Simulation summary

Crystal & Case & Theory & Remark & Transition level above valence band of amorphous In3GaZn2O8 (+1/0) [eV] \\
\hline
O vacancy in the vicinity of the a-In$_3$GaZn$_2$O$_8$/a-HfO$_2$ interface & d$_{int}$ = 2.9 Å (in a-In$_3$GaZn$_2$O$_8$, from interface #1) & HISS & one site in one model; a metastable level in HSE06; the glass itself may hold the carrier; the same calculation in HSE06 missed its lab check & 2.92 \\